crystal & space group & system & method & remark & result \\
\hline
tetragonal ordered Ga$_{0.4}$Al$_{0.6}$Sb(100) slab & I$\bar{4}$m2 & 4.3 Å film & HSE & - & EA 3.60 eV \\
cubic AgPdSc$_{2}$ & Fm$\bar{3}$m & - & GGA-PBEsol & - & elastic stiffness coefficient c$_{44}$ 42.68 GPa; Poisson's ratio (Hill) 0.359; longitudinal acoustic velocity (polycrystalline average) 4.709 km s⁻¹; polycrystalline transverse sound velocity 2.205 km s⁻¹; Debye temperature from elastic constants 280.3 K \\
tetragonal AlAg$_{6}$Mg & P4/mmm & neutral Ag vacancy (site 1 of 2), 32-atom cell & MS1 & - & density of states within about 0.4 eV of the Fermi energy 0.292 states/eV per atom \\
BaPtN & P42/mmc & - & r²SCAN & - & density of states within about 0.4 eV of the Fermi energy 0.290 states/eV per atom \\
tetragonal SnNi$_{4}$Sr$_{2}$Sb$_{3}$ & P$\bar{4}$m2 & neutral Sb vacancy (4-fold site), 30-atom cell & LDA & - & density of states within about 0.4 eV of the Fermi energy 0.665 states/eV per atom \\
VNICl$_{3}$ & - & S atom occupying a Cl lattice site (site 3 of 3) in a sheet, 16.7% S & GGA-PBEsol & doubtful & workfunction 6.40 eV \\
Sc4ZrCu & P4/mmm & Pt substituting for Cu, 1 in 4 & LDA & - & density of states within about 0.4 eV of the Fermi energy 1.393 states/eV per atom \\
cubic Cu$_{4}$RhTa & F$\bar{4}$3m & neutral Cu-on-Ta antisite, 24-atom cell & HSE & - & density of states within about 0.4 eV of the Fermi energy 0.376 states/eV per atom \\
tetragonal GaZn$_{2}$Ru$_{4}$Ge & P4/mmm & - & LDA (VWN) & - & density of states within about 0.4 eV of the Fermi energy 1.005 states/eV per atom \\
hexagonal FeMn$_{5}$ & P$\bar{6}$m2 & - & HSE & - & longitudinal acoustic velocity (polycrystalline average) 7.423 km s⁻¹; polycrystalline transverse sound velocity 3.717 km s⁻¹; Debye temperature from elastic constants 574.4 K \\
monoclinic AgBrCl & Cm & 2D slab, 1 layer & optB86b-vdW & - & density of states within about 0.2 eV of the Fermi energy 0.986 states/eV per atom \\
trigonal CoRh$_{2}$(10$\bar{1}$0) slab & P$\bar{3}$m1 & 6.8 Å film & GGA-PBEsol & - & E$_{surf}$ 2.71 J/m2 \\